Simulation summary

Sr2Cd4TlIn (R-3m)
functional: LAK
remark: doubtful: it includes the strain energy of another functional's geometry
formation energy per atom: -0.17 eV/atom

diantimony trioxide (Sb₂O₃), two-dimensional (2D) nanosheet
functional: MACE-MPA-0+D3(BJ) (machine-learned potential)
formation energy per atom: -1.39 eV/atom

C49 zirconium disilicide
functional: PBE
formation energy per atom: -0.67 eV/atom
experiment: formation enthalpy = -159.4 kJ/mol (orthorhombic, 298 K)

Cr₃Ta₂CN₄ (P3m1)
functional: PBE
formation energy per atom: -0.53 eV/atom

SnNiCe (Pnma)
functional: MACE-MPA-0 (machine-learned potential)
formation energy per atom: -0.59 eV/atom

scandium orthoaluminate (ScAlO₃) (R32)
functional: optB86b-vdW
remark: doubtful: it includes the strain energy of another functional's geometry
formation energy per atom: -3.46 eV/atom

ZrCu₂MgO₄ (P-6m2)
functional: PBE
formation energy per atom: -1.71 eV/atom

Ag2NiSn (Pmmn)
functional: PBE
remark: doubtful: it includes the strain energy of another functional's geometry
formation energy per atom: 0.07 eV/atom

NbW3Se8 (Pmm2)
functional: LDA
remark: doubtful: it includes the strain energy of another functional's geometry
formation energy per atom: -0.67 eV/atom

NbTi₃Si₄ (Pmmm)
functional: PBE
formation energy per atom: -0.47 eV/atom

NiCr₃O₆ (R3)
functional: PBE
remark: not the ground state
formation energy per atom: -1.68 eV/atom

ordered MgSe₀.₄Te₀.₆ (R3m)
functional: PET-OMAD-S (machine-learned potential)
formation energy per atom: -0.96 eV/atom